First-principles data

[G0W0@ωB97X-D3(BJ)//ωB97X-D3(BJ)] gaseous GeCl3(NHtBu), name: (tert-butylamino)trichlorogermane (remark: not checked against measurements): binding energy of occupied level 16, counted from the highest, with levels of like energy grouped = 22.8 eV, binding energy of occupied level 17, counted from the highest, with levels of like energy grouped = 24.7 eV, binding energy of occupied level 18, counted from the highest, with levels of like energy grouped = 25.0 eV, binding energy of occupied level 19, counted from the highest, with levels of like energy grouped = 26.1 eV, binding energy of occupied level 20, counted from the highest, with levels of like energy grouped = 28.1 eV
[G0W0@ωB97X-D3(BJ)//ωB97X-D3(BJ)] gaseous n-C6H14, name: hexane (remark: not checked against measurements): binding energy of occupied level 16, counted from the highest, with levels of like energy grouped = 21.1 eV, binding energy of occupied level 17, counted from the highest, with levels of like energy grouped = 23.0 eV, binding energy of occupied level 18, counted from the highest, with levels of like energy grouped = 24.6 eV, binding energy of occupied level 19, counted from the highest, with levels of like energy grouped = 25.5 eV